Simulation summary

amorphous Si2N2O surface with 1.7 NH2/nm², 3.4 OH/nm² and 3.4 NH/nm², etch step (*N)(*O)2Si(NH2) + HF(g) → (*O)2SiF(NH2) + *NH (HF breaking the Si-N back bond), Si site with initial bond lengths Si-O 1.63, 1.64 Å and Si-N 1.71, 1.72 Å, breaking the 1.72 Å bond, 1.18 nm² cell by transition-state theory on r²SCAN+rVV10 (remark: this method missed its lab check on barriers; a lower path may exist; its edge-sharing tetrahedra may be unusually reactive; one patch of a glass that a learned potential made; one site of one small amorphous model; the surface is metastable, as it has a lower form) → log10 of the rate of crossing the barrier in s⁻¹ (from the gas at 1 Torr, per free site, 250 °C) -1.4, log10 of the rate of crossing the barrier in s⁻¹ (from the gas at 1 Torr, per free site, 600 °C) 0.1, log10 of the rate constant of crossing the barrier in s⁻¹ (from the adsorbed state, 25 °C) -9.4, log10 of the rate constant of crossing the barrier in s⁻¹ (from the adsorbed state, 250 °C) 0.2, log10 of the rate constant of crossing the barrier in s⁻¹ (from the adsorbed state, 600 °C) 5.4
MoP [P-6m2], Rh diffusion via vacancies, P sublattice, paired with V_P, rich limits at the elemental references or the onset of spontaneous vacancy formation, other compounds not considered by RPBE on r²SCAN geometries (remark: the same calculation in r2SCAN missed its lab check; an upper bound; diffusion in real samples may be far faster) → activation energy of diffusion with equilibrium vacancies (Mo-rich) 2.97 eV, activation energy of diffusion with equilibrium vacancies (P-rich) 4.23 eV